Calculated properties

Task: estimate the rev-vdW-DF2 result for WSnSe4 [Pmn21] (at 2 GPa).
Answer: maximum first-shell bond length around tin 2.853 angstrom and relative volume change -5.107 %

Task: estimate the r²SCAN+rVV10 result for monoclinic Ge₂SSe₃Sn₂ [#6] (at 4.5 GPa).
Answer: maximum first-shell bond length around tin 2.734 angstrom and relative volume change -10.46 %

Task: estimate the PBE result for monoclinic GeN₄SiSn [#6] (+1.5% biaxial strain in the (100) plane).
Answer: maximum first-shell bond length around tin 2.116 angstrom and strain along the (100) plane normal -1.353 %

Q: What does PBE+D3(BJ) give for Sn2Ge2SSe7 [Cm] (+1% uniaxial strain along [001])?
A: The maximum first-shell bond length around tin is 2.713 angstrom and the avg. transverse strain εT is -0.329 %.

Task: estimate the PBEsol result for monoclinic MnO₈SnTa₂ [#12] (+2.4% biaxial strain in the (100) plane).
Answer: maximum first-shell bond length around tin 2.091 angstrom and strain along the (100) plane normal -2.184 %

Q: What does PBE give for orthorhombic HfS₄Sn [#74]?
A: The maximum first-shell bond length around tin is 2.653 angstrom.

Q: What does r2SCAN give for monoclinic CGe₃Si₃Sn [#6] (+1% biaxial strain in the (001) plane)?
A: The maximum first-shell bond length around tin is 2.263 angstrom and the strain along the (001) plane normal is -0.427 %.

Q: What does r²SCAN+D3(BJ) give for orthorhombic CdO₄Sn₂Zn [#25]?
A: The maximum first-shell bond length around tin is 2.185 angstrom.

Task: estimate the PBEsol result for orthorhombic AuNi₂Sn [#63] (-2.4% uniaxial strain along [100]).
Answer: maximum first-shell bond length around tin 2.970 angstrom and avg. transverse strain εT 1.148 %

Q: What does PBEsol give for orthorhombic O₈SnTi₂Zr [#25] (at 3 GPa)?
A: The maximum first-shell bond length around tin is 2.007 angstrom and the relative volume change is -1.717 %.

Q: What does PBE give for monoclinic GeN₈Si₂Sn₃ [#6] (+1% biaxial strain in the (100) plane)?
A: The maximum first-shell bond length around tin is 2.141 angstrom and the strain along the (100) plane normal is -0.912 %.

Task: estimate the PBEsol result for SnSi3 [Fmm2] (+3% uniaxial strain along [001]).
Answer: maximum first-shell bond length around tin 2.635 angstrom and avg. transverse strain εT -0.931 %

Q: What does PBEsol give for monoclinic AuIn₃Sn [#8] (-1.2% biaxial strain in the (001) plane)?
A: The maximum first-shell bond length around tin is 3.455 angstrom and the strain along the (001) plane normal is 1.579 %.

Q: What does PBEsol give for orthorhombic SSn [#62] (-0.8% biaxial strain in the (010) plane)?
A: The maximum first-shell bond length around tin is 2.679 angstrom and the strain along the (010) plane normal is 0.499 %.

Task: estimate the PBEsol result for monoclinic Ba₂Cd₃Li₂Sn₃ [#8] (-0.75% biaxial strain in the (100) plane) (remark: doubtful: the k-mesh, or the interpolation on it, may be too coarse).
Answer: maximum first-shell bond length around tin 3.025 angstrom and strain along the (100) plane normal 0.865 %

Task: estimate the PBEsol result for Sn [Imma].
Answer: maximum first-shell bond length around tin 3.498 angstrom